Simulation summary

Q: What does EV93 give for a (110) slab of orthorhombic NiIr2 in Immm (13.0 Å thick film)?
A: The electronic density of states near the Fermi level (within about 0.2 eV) is 1.216 states/eV per atom.

Q: What does r2SCAN meta-GGA give for a neutral native Li interstitial (Li_i) in orthorhombic LiMnO4 (lithium permanganate) in Cmcm (48-atom host supercell)?
A: The max. displacement of host atoms is 0.094 Å.

Q: What does MS1 give for a (010) slab of monoclinic GaLa3Si in P21/m (7.3 Å thick film) (remark: doubtful: it includes the strain energy of another functional's geometry)?
A: The surface energy σ is 0.93 J/m2.

Task: estimate the r2SCAN meta-GGA result for C-site Si (Si_C) in trigonal In2V4CN in P-3m1 (substituted fraction x = 1/4).
Answer: ΔE_sub 3.10 eV

Task: estimate the PET-OMat-S (machine-learned potential) result for monoclinic MnTaTi4 in C2/m.
Answer: softest optical mode frequency at q = 0 (negative if unstable) 97.04 cm^-1

Q: What does HSE06 hybrid DFT give for a neutral vacant O site (VO) (next to 2 Ta) in trigonal PbTa2K3O9 in P-3m1 (30-atom supercell, referenced to the pure elements) (remark: doubtful: it includes the strain energy of another functional's geometry)?
A: The formation energy E_f is -1.50 eV.

Task: estimate the r2SCAN meta-GGA result for Ba2Ag3GaAl4 in P-4m2.
Answer: lattice constant a 4.585 Å and lattice parameter c 11.17 Å

Q: What does PET-OMat-S (machine-learned potential) give for Ca4Ag3PdZn2 in C2?
A: The E_f is -0.40 eV atom⁻¹.